Computed values

## monoclinic C5RuSe5 (No. 15)
DFT-HSE06 results
remark: doubtful: it includes the strain energy of another functional's geometry
E_form: 1.07 eV atom⁻¹

## monoclinic Y3Co2Pb3 intermetallic (No. 12)
DFT-PBEsol results
E_form: -0.34 eV atom⁻¹

## rhombohedral zinc copper tin oxide (ZnCuSn2O6) (No. 146)
MACE-MPA-0 (machine-learned potential) results
E_form: -1.44 eV atom⁻¹

## orthorhombic Zr2Ti2Au intermetallic (No. 65)
PET-OMat-S (machine-learned potential) results
E_form: -0.18 eV atom⁻¹

## orthorhombic titanium bismuth antimonide (Ti2BiSb3) (No. 42)
MS1 results
remark: doubtful: it includes the strain energy of another functional's geometry
E_form: -0.38 eV atom⁻¹

## triclinic C3Te8 (No. 2)
r2SCAN+D3(BJ) results
E_form: 0.54 eV atom⁻¹

## tetragonal Ir2NiSn intermetallic (No. 123)
DFT-HSE06 results
E_form: -0.09 eV atom⁻¹

## rhombohedral ordered Sn0.4Si0.2Ge0.4 (No. 160)
optB88-vdW results
remark: doubtful: it includes the strain energy of another functional's geometry
E_form: 0.12 eV atom⁻¹

## cubic CrGa intermetallic (No. 227)
WC results
E_form: 0.14 eV atom⁻¹

## monoclinic ZrAgPO5 (No. 15)
MACE-MPA-0 (machine-learned potential) results
E_form: -2.46 eV atom⁻¹

## trigonal AuAgNi6In4 intermetallic (No. 156)
DFT-PBEsol results
E_form: -0.03 eV atom⁻¹

## tetragonal Sc2Y6CN (No. 123)
DFT-r2SCAN results
E_form: -0.40 eV atom⁻¹